At the RPBE//rev-vdW-DF2 level, CHCHC on Si/Ti-terminated Ti5Si3(0001) (remark: the same calculation in rev-vdW-DF2 missed its lab check; the program warned about an electronic state) shows a formation energy (against CH4(g) and H2(g)) of 3.20 eV.
At the rev-vdW-DF2 level, atomic H adsorbed on Al-terminated RuAl(100) precovered with 16.7 H per nm² (in-plane cell area 1.07 nm²) (remark: this method missed its lab check on clean surfaces; the layer rearranges into a higher form than its reference, and a lower one may exist) shows a formation energy (against H2(g)) of -0.27 eV and a change in adsorption energy from the clean surface (positive if weaker) of -0.07 eV.
According to HSE06, W on Si's site near the interface of pseudomorphic Si0.75Ge0.25 on Si(001) (2.0 Å into the Si from interface 1, at a site bonded to 4 Si, Fermi level at the VBM of Si0.75Ge0.25, against bcc W and Si) (remark: one site in one model; a hybrid's energy for a metal is a doubtful reference; not checked against measurements) has a formation energy (charge 0) of 3.83 eV and a formation energy (charge -1) of 4.63 eV.
According to HSE06, an O vacancy defect near the interface of an amorphous SiO2 film with a β-Ga2O3(-201) substrate (3.7 Å into the β-Ga2O3 from interface 1, at a site bonded to 3 Ga, Fermi level at the VBM of β-Ga2O3, against O2 molecules) (remark: one site in one model; a nearby site is lower; a lower state of another sort isn't counted; not converged with the cell's size; not checked against measurements) has a formation energy (charge +2) of -1.03 eV.